Simulation summary

compound & symmetry & case & method & remark & result \\
\hline
monoclinic Sn$_{3}$Ge$_{6}$Si & Cm, monoclinic & - & HSE06 & - & density of states within about 0.4 eV of the Fermi energy 0.014 states/eV per atom \\
tetragonal Hf$_{4}$CrN$_{4}$ (hafnium chromium nitride) & I4/m, tetragonal & - & PBEsol & - & density of states within about 0.4 eV of the Fermi energy 0.308 states/eV per atom; spin polarization near the Fermi level -11.39 %; maximum local spin moment 0.281 μB \\
CaAu2Si2 & I4/mmm & neutral Au vacancy, 25-atom cell & HSE06 & - & density of states within about 0.4 eV of the Fermi energy 0.261 states/eV per atom \\
RuRh2Al3 & P4/mmm & In substituting for Al (8-fold site), 1 in 12 & PBEsol & - & density of states within about 0.4 eV of the Fermi energy 0.323 states/eV per atom \\
SrMg6Al2 & P4/mmm & neutral B interstitial, 72-atom cell & r2SCAN+rVV10 & - & density of states within about 0.4 eV of the Fermi energy 0.391 states/eV per atom \\
CoSn₂ intermetallic & I4/mcm, No. 140 & sodium on the cobalt site, 1 out of 8 & LDA & - & density of states within about 0.4 eV of the Fermi energy 0.591 states/eV per atom \\
Hf2AsP & R3m & neutral Hf vacancy (site 2 of 2), 52-atom cell & HSE06 & - & density of states within about 0.4 eV of the Fermi energy 0.200 states/eV per atom \\
rhombohedral Ge$_{4}$C & R-3m, rhombohedral & arsenic substitutional on germanium (As$_\text{Ge}$) (site 3 of 4), 1/24 substitution & HISS & - & density of states within about 0.4 eV of the Fermi energy 0.127 states/eV per atom \\
Hf4S5Se2Te & Cm & - & r2SCAN+D3(BJ) & doubtful: the average over energy may be far from the value at the Fermi level itself, and can even change the other way & density of states within about 0.4 eV of the Fermi energy 0.132 states/eV per atom \\
tetragonal CrPdAu$_{2}$ intermetallic & P4/mmm, tetragonal & neutral antisite palladium on the chromium sublattice (Pd$_\text{Cr}$), 32-site supercell & r2SCAN+rVV10 & - & density of states within about 0.4 eV of the Fermi energy 0.648 states/eV per atom; spin polarization near the Fermi level 61.39 %; total magnetic moment per cell 29.44 μB; maximum local spin moment 3.895 μB \\
Sn2Se3 & R-3m & neutral Se vacancy (3-fold site), 35-atom cell & HSE06+D3(BJ) & - & density of states within about 0.4 eV of the Fermi energy 0.279 states/eV per atom \\
monoclinic CoNi$_{3}$Cu$_{3}$ intermetallic & Cm, monoclinic & - & PBEsol & - & density of states within about 0.4 eV of the Fermi energy 0.993 states/eV per atom; spin polarization near the Fermi level -51.88 %; maximum local spin moment 1.623 μB \\
rhombohedral Sn$_{7}$GeSi$_{6}$ & R3m, rhombohedral & lead substitutional on tin (Pb$_\text{Sn}$) (site 6 of 7), 1/21 substitution & r2SCAN+SOC & - & density of states within about 0.4 eV of the Fermi energy 0.149 states/eV per atom \\
tetragonal CrPt$_{6}$In intermetallic & P4/mmm, tetragonal & lead substitutional on indium (Pb$_\text{In}$), 1/4 substitution & r2SCAN & - & density of states within about 0.4 eV of the Fermi energy 0.892 states/eV per atom; spin polarization near the Fermi level 39.10 %; total magnetic moment per cell 12.18 μB; maximum local spin moment 3.149 μB \\
La2SeSTe4 & - & neutral La vacancy (next to 4 S, 1 Se and 4 Te) in a sheet, 32-atom cell & r2SCAN & - & density of states within about 0.4 eV of the Fermi energy 0.341 states/eV per atom \\
tetragonal V$_{7}$Ir intermetallic & I4/mmm, tetragonal & neutral antisite iridium on the vanadium sublattice (Ir$_\text{V}$) (site 1 of 3), 32-site supercell & r2SCAN & - & density of states within about 0.4 eV of the Fermi energy 0.808 states/eV per atom \\
β-molybdenum ditelluride & - & - & r2SCAN+D3(BJ) & - & density of states within about 0.4 eV of the Fermi energy 0.302 states/eV per atom \\
MnIr3 & P63/mmc & - & r2SCAN & not the ground state & density of states within about 0.4 eV of the Fermi energy 1.027 states/eV per atom; spin polarization near the Fermi level 46.38 %; VRH shear modulus G 121.8 GPa; VRH Young's modulus 314.9 GPa; elastic constant C$_{11}$ 427.6 GPa; elastic constant C$_{12}$ 131.2 GPa \\
trigonal Sc$_{2}$Ir$_{3}$Ga intermetallic & P-3m1, trigonal & indium substitutional on gallium (In$_\text{Ga}$), 1/6 substitution & r2SCAN+SOC & doubtful & density of states within about 0.4 eV of the Fermi energy 0.213 states/eV per atom \\
CaPt3B & P-6m2 & - & r2SCAN+SOC & - & density of states within about 0.4 eV of the Fermi energy 0.217 states/eV per atom \\
tetragonal La$_{2}$Ir$_{3}$PtSn$_{4}$ intermetallic & P-4m2, tetragonal & neutral vacancy on the iridium sublattice (V$_\text{Ir}$) (5-fold site), 30-site supercell & r2SCAN+SOC & - & density of states within about 0.4 eV of the Fermi energy 0.617 states/eV per atom \\
cubic CaAu$_{7}$ intermetallic & Fm-3m, cubic & neutral gold interstitial (Au$_\text{i}$), 32-site supercell & r2SCAN & - & density of states within about 0.4 eV of the Fermi energy 0.278 states/eV per atom \\
Fe₂UB₆ & Immm & - & rMS-RPBEl & - & density of states within about 0.4 eV of the Fermi energy 0.690 states/eV per atom; spin polarization near the Fermi level 25.71 %; maximum local spin moment 1.171 μB \\
tetragonal NbRh intermetallic & P4/mmm, tetragonal & lithium substitutional on niobium (Li$_\text{Nb}$), 1/16 substitution & PBEsol & - & density of states within about 0.4 eV of the Fermi energy 0.845 states/eV per atom \\